Computed values

orthorhombic YGa2N3 (space group Cmcm, #63) by PBE (remark: without LO-TO splitting) => highest optical phonon frequency at Γ 715 cm-1